{"compound": "clean Mo(110) surface", "system": "F atom (bonded to 3 Mo of the surface) of reacted HF (split into F (on Mo) and H (on Mo)), adsorption density 0.89 nm⁻²", "method": "r²SCAN on r²SCAN+rVV10 geometries", "remark": "other products may be lower", "net Bader charge of the fluorine atom in the ground state [e]": -0.75, "Bader atomic charge q(F) in the core-hole final state, hole charge counted [e]": -0.09, "Bader electron gain ΔN of the adsorbate in response to core ionization (overestimates the transferred charge)": 0.34}
{"compound": "(0001) face of beta-Si₃N₄ bearing 6.0 NH₂ and 6.0 NH species per square nanometre", "system": "F atom (in F2Si; bonded to Si; one of 2 alike) of reacted SiF2 (turned into F2H2NSi (with NH2 from the slab, on Si)), adsorption density 0.67 nm⁻²", "method": "r²SCAN on r²SCAN+rVV10 geometries", "remark": "other products may be lower", "net Bader charge of the fluorine atom in the ground state [e]": -0.86, "Bader atomic charge q(F) in the core-hole final state, hole charge counted [e]": -0.03, "Bader electron gain ΔN of the adsorbate in response to core ionization (overestimates the transferred charge)": 0.46, "difference between the highest and lowest initial-state F 1s shifts of like atoms [eV]": 0.08}
{"compound": "Ru(0001), with a quarter layer of O in hcp hollows (2×2)", "system": "F atom (bonded to Hf, and to Ru of the surface; one of 2 alike) of intact adsorbed HfF4, coverage 0.99 per nm²", "method": "r²SCAN on r²SCAN+rVV10 geometries", "net Bader charge of the fluorine atom in the ground state [e]": -0.73, "Bader atomic charge q(F) in the core-hole final state, hole charge counted [e]": -0.03, "Bader electron gain ΔN of the adsorbate in response to core ionization (overestimates the transferred charge)": 0.33}
{"compound": "fluorinated hexagonal La2O3(0001), with 15.0 F per nm²", "system": "surface F atom (bonded to 2 La; 0.1 Å below the surface's top heavy atom; one of 3 alike)", "method": "r²SCAN on r²SCAN+rVV10 geometries", "remark": "one of several forms of this termination; the surface is metastable, as it has a lower form; a little less sure, as it converged slowly", "Bader atomic charge q(F) in the core-hole final state, hole charge counted [e]": -0.01}
{"compound": "fluorinated monoclinic HfO2(-111), with 18.3 F per nm²", "system": "surface F atom (bonded to Hf, and to Hf of the adsorbate; 0.1 Å below the adsorbate-free surface's top heavy atom) beside intact adsorbed HfCl4, coverage 0.76 per nm²", "method": "r²SCAN on r²SCAN+rVV10 geometries", "remark": "the surface is metastable, as it has a lower form; partly dissociated, with a bond stretched by over 18%; a bond of the surface opens", "net Bader charge of the fluorine atom in the ground state [e]": -0.74, "Bader atomic charge q(F) in the core-hole final state, hole charge counted [e]": -0.01}
{"compound": "wurtzite GaN", "space_group": "P63mc", "system": "F on N's site next to interstitial F, charge +1, atom: F with 2 Ga at 1.92 to 1.93 Å and 1 F at 2.13 Å, part of the defect", "method": "r2SCAN", "net Bader charge on F in the ground state [e]": -0.80}
{"compound": "clean TiN(100)", "system": "F atom (bonded to B) of intact adsorbed BF3, adsorption density 0.86 nm⁻²", "method": "r²SCAN on r²SCAN+rVV10 geometries", "net Bader charge of the fluorine atom in the ground state [e]": -0.86, "Bader atomic charge q(F) in the core-hole final state, hole charge counted [e]": -0.06, "Bader electron gain ΔN of the adsorbate in response to core ionization (overestimates the transferred charge)": 0.27}
{"compound": "clean Ir(111) surface", "system": "F atom (bonded to Mo; F-Mo 1.86 Å) of intact adsorbed MoF6, adsorption density 0.98 nm⁻²", "method": "r²SCAN on r²SCAN+rVV10 geometries", "remark": "partly dissociated, with a bond stretched by over 18%; a charge-transfer final state, so the main line may lie higher", "Bader atomic charge q(F) in the core-hole final state, hole charge counted [e]": 0.03, "Bader electron gain ΔN of the adsorbate in response to core ionization (overestimates the transferred charge)": 0.86}
{"compound": "SiO₂(101) (α-cristobalite, single SiOH: 4.9 nm⁻²)", "system": "F atom (in CF2O; bonded to C; one of 2 alike) of reacted COF2 (turned into CHF2O2 (with OH from the slab, on Si)), adsorption density 0.61 nm⁻²", "method": "r²SCAN on r²SCAN+rVV10 geometries", "remark": "other products may be lower", "net Bader charge of the fluorine atom in the ground state [e]": -0.67, "Bader atomic charge q(F) in the core-hole final state, hole charge counted [e]": 0.07, "Bader electron gain ΔN of the adsorbate in response to core ionization (overestimates the transferred charge)": 0.21}
{"compound": "clean Co(0001) surface", "system": "F atom (bonded to Mo; F-Mo 1.83 Å; one of 2 alike) of intact adsorbed MoF6, adsorption density 1.19 nm⁻²", "method": "r²SCAN on r²SCAN+rVV10 geometries", "remark": "at best metastable, as a reacted form is lower", "net Bader charge of the fluorine atom in the ground state [e]": -0.56}
{"compound": "clean InP(110)", "system": "F atom (bonded to In of the surface) of reacted XeF2 (split into Xe (with no bond to the surface), F (on P) and F (on In)), adsorption density 0.68 nm⁻²", "method": "r²SCAN on r²SCAN+rVV10 geometries", "remark": "other products may be lower", "net Bader charge of the fluorine atom in the ground state [e]": -0.75, "Bader atomic charge q(F) in the core-hole final state, hole charge counted [e]": 0.00, "Bader electron gain ΔN of the adsorbate in response to core ionization (overestimates the transferred charge)": 0.24}
{"compound": "clean cubic TaN(100) in a distorted geometry", "system": "F atom (bonded to C; one of 6 alike) of intact adsorbed hexafluoroacetylacetone (enol), adsorption density 0.65 nm⁻²", "method": "r²SCAN on r²SCAN+rVV10 geometries", "remark": "the thin slab distorts; the surface is metastable, as it has a lower form", "net Bader charge of the fluorine atom in the ground state [e]": -0.67, "Bader atomic charge q(F) in the core-hole final state, hole charge counted [e]": 0.03, "Bader electron gain ΔN of the adsorbate in response to core ionization (overestimates the transferred charge)": 0.41, "difference between the highest and lowest initial-state F 1s shifts of like atoms [eV]": 0.53}
{"compound": "hydrogen-passivated Si₀.₅Ge₀.₅(100)-2×1 surface (one H on each dimer atom)", "system": "F atom (bonded to Ge of the surface) of reacted XeF2 (split into Xe (with no bond to the surface), F (on Si) and F (on Ge)), adsorption density 0.82 nm⁻²", "method": "r²SCAN on r²SCAN+rVV10 geometries", "remark": "one random arrangement of the alloy; other products may be lower", "net Bader charge of the fluorine atom in the ground state [e]": -0.76, "Bader atomic charge q(F) in the core-hole final state, hole charge counted [e]": -0.03, "Bader electron gain ΔN of the adsorbate in response to core ionization (overestimates the transferred charge)": 0.25}
{"compound": "anatase (TiO₂)", "system": "(F_O–Mg_Ti) defect complex, charge -1, atom: F with 2 Ti at 2.07 Å, 1 Mg at 2.09 Å and 2 O at 2.52 to 2.53 Å, part of the defect", "method": "r2SCAN", "net Bader charge on F in the ground state [e]": -0.80}
{"compound": "clean AlN(101̄0)", "system": "F atom (in CF; bonded to C) of reacted CF2 (split into CF (on Al and N) and F (on Al)), adsorption density 1.08 nm⁻²", "method": "r²SCAN on r²SCAN+rVV10 geometries", "remark": "other products may be lower", "net Bader charge of the fluorine atom in the ground state [e]": -0.67, "Bader atomic charge q(F) in the core-hole final state, hole charge counted [e]": 0.03, "Bader electron gain ΔN of the adsorbate in response to core ionization (overestimates the transferred charge)": 0.42}
{"compound": "CaF₂", "space_group": "Fm3̄m", "system": "(O_F–Hᵢ) defect complex, charge state 0", "method": "r2SCAN", "Bader charge of one F atom 4.6 Å from the defect center [e]": -0.84}
{"compound": "fluorinated bixbyite In₂O₃(111) at a bridging F coverage of 3.4 nm⁻²", "system": "surface F atom (bonded to 2 In; 0.3 Å below the surface's top heavy atom; one of 3 alike)", "method": "r²SCAN on r²SCAN+rVV10 geometries", "net Bader charge of the fluorine atom in the ground state [e]": -0.78, "Bader atomic charge q(F) in the core-hole final state, hole charge counted [e]": -0.04}
{"compound": "clean W(110) surface", "system": "F atom (bonded to 2 W of the surface) of reacted SF6 (split into FS (on W) and 5 × F (on W)), adsorption density 0.88 nm⁻²", "method": "r²SCAN on r²SCAN+rVV10 geometries", "remark": "other products may be lower", "net Bader charge of the fluorine atom in the ground state [e]": -0.71, "Bader atomic charge q(F) in the core-hole final state, hole charge counted [e]": -0.06, "Bader electron gain ΔN of the adsorbate in response to core ionization (overestimates the transferred charge)": 0.43}
{"compound": "rutile GeO2", "space_group": "P42/mnm", "system": "F on O's site next to a vacancy of O, charge +1, atom: F with 3 Ge at 1.87 to 2.09 Å, part of the defect", "method": "r2SCAN", "net Bader charge on F in the ground state [e]": -0.78}
{"compound": "bare amorphous InGaZnO4", "system": "F atom (bonded to Xe, and to In of the surface) of intact adsorbed XeF2, coverage 0.86 per nm²", "method": "r²SCAN on r²SCAN+rVV10 geometries", "remark": "one small patch, and a learned potential made the glass; at best metastable, as a reacted form is lower; less sure, as electrons probably drifted into a level that the hole pulls down", "Bader atomic charge q(F) in the core-hole final state, hole charge counted [e]": 0.00, "Bader electron gain ΔN of the adsorbate in response to core ionization (overestimates the transferred charge)": 0.52}
{"compound": "clean (0001) face of Al₂O₃ in the alpha phase", "system": "F atom (bonded to Mo; F-Mo 1.85 Å) of intact adsorbed MoF6, adsorption density 0.73 nm⁻²", "method": "r²SCAN on r²SCAN+rVV10 geometries", "remark": "partly dissociated, with a bond stretched by over 18%; at best metastable, as a reacted form is lower; a bond of the surface opens", "net Bader charge of the fluorine atom in the ground state [e]": -0.54}
{"compound": "bare CoSi2(111), ending in a Si-Co-Si trilayer", "system": "F atom (bonded to C; F-C 1.34 Å; one of 2 alike) of intact adsorbed hexafluorobutadiene, coverage 0.91 per nm²", "method": "r²SCAN on r²SCAN+rVV10 geometries", "remark": "at best metastable, as a reacted form is lower", "net Bader charge of the fluorine atom in the ground state [e]": -0.65, "Bader atomic charge q(F) in the core-hole final state, hole charge counted [e]": 0.04, "Bader electron gain ΔN of the adsorbate in response to core ionization (overestimates the transferred charge)": 0.49}
{"compound": "gaseous tantalum pentafluoride (TaF5)", "system": "F atom (bonded to Ta; F-Ta 1.88 Å; one of 2 alike), one molecule in free space", "method": "r²SCAN on r²SCAN+rVV10 geometries", "net Bader charge of the fluorine atom in the ground state [e]": -0.64, "Bader atomic charge q(F) in the core-hole final state, hole charge counted [e]": 0.07}
{"compound": "additional F atom in a-Ti₃₇Al₂₇C₃₆", "system": "in one cell, at the most stable site, with nearby atoms Al 1.82, Ti 2.12, Ti 2.16 Å away", "method": "r2SCAN", "remark": "a learned potential made the glass", "q_Bader(F) [e]": -0.93, "approx. partial volume V_F [Å^3]": 4.1, "Δr_max over all host atoms (found for Ti) [Å]": 0.51}